- triclinic C5H5N3O (P-1, triclinic): MS1 calculated Eg (direct) 3.061 eV
- orthorhombic Ir4AgCu (Amm2, orthorhombic), +2.4% uniaxial deformation along [010], cell otherwise fixed: vdW-DF2 electronic density of states near the Fermi level (within about 0.2 eV) 1.269 states/eV per atom
- Cs6TaNbS8 (P-43m): DFT-PBEsol formation energy from the elements -1.25 eV atom⁻¹
- trigonal BAl3N2P2 (P3m1, trigonal): PET-MAD-S 1.6 (machine-learned potential) formation energy from the elements -0.41 eV atom⁻¹
- orthorhombic MnFe3PdNi5 (Pmm2, orthorhombic): PBEsol+SOC electronic density of states near the Fermi level (within about 0.2 eV) 1.024 states/eV per atom, highest spin moment of any atom 2.714 Bohr magnetons, max. abs. orbital moment on a single atom 0.055 Bohr magnetons
- monoclinic C4H12AuN2O6 (C2/c, monoclinic), fixed C4H12CuN2O6 cell: rVV10 (remark: without LO-TO splitting) top zone-centre optical mode 3324 cm^-1
- orthorhombic Zr2Mo2CN3 (Imm2, orthorhombic): PBEsol+DMFT maximum PM-phase persistent d-shell moment 0.196 Bohr magnetons, maximum short-time (τ = 0) d-shell moment 1.711 Bohr magnetons, effective mass enhancement 1.153
- tetragonal Ni4Au5 (I4/mmm, tetragonal): DFT (LDA) electronic density of states near the Fermi level (within about 0.2 eV) 1.284 states/eV per atom, highest spin moment of any atom 0.142 Bohr magnetons
- HfTi2Cr2N5 (R3m), -2.4% biaxial strain in the (10-10) plane: PBEsol+DMFT maximum PM-phase persistent d-shell moment 2.097 Bohr magnetons, maximum short-time (τ = 0) d-shell moment 2.560 Bohr magnetons
- tetragonal MnCo4Al5 (P4/mmm, tetragonal), +1.5% uniaxial deformation along [100], cell otherwise fixed: PET-OMat-S (machine-learned potential) energy difference ΔE with respect to the unstrained lattice 2.137 meV/atom, σ_uniaxial (tensile > 0) 3.729 GPa
- monoclinic BiSeI (P21/m, monoclinic), +1% isotropic strain within the (100) plane: rev-vdW-DF2 reciprocal of the direction-averaged inverse hole effective mass 0.868 m_0, energy difference ΔE with respect to the unstrained lattice 0.812 meV/atom, average in-plane stress (tensile positive) 0.366 GPa
- tetragonal WAl4 (I4/m, tetragonal): PET-MAD-S 1.6 (machine-learned potential) (remark: doubtful: the cell is unstable against strain in DFT) c44 101.1 GPa, VRH Poisson's ratio 0.226, polycrystalline longitudinal sound velocity 6.159 km s⁻¹, transverse elastic wave velocity in the polycrystal 3.663 km s⁻¹, θD from the mean sound velocity 488.9 K
- orthorhombic In2AlNAs2 (Imm2, orthorhombic): DFT-PBEsol lowest q = 0 optical phonon frequency ν_opt (minus sign if imaginary) 43.05 cm^-1
- rhombohedral Ni5CuSb2 (R3m, rhombohedral), R3m chemical order, 75% hetero-pairs: DFT-r2SCAN mean atomic volume 13.1 Å³ per atom
- orthorhombic HgBrI (Cmc21, orthorhombic), at 2 GPa: r2SCAN+D3(BJ) median of the energy distribution of optical transitions 5.689 eV
- tetragonal ZnH2 (P42/mnm, tetragonal): DFT-r2SCAN mean atomic volume 8.5 Å³ per atom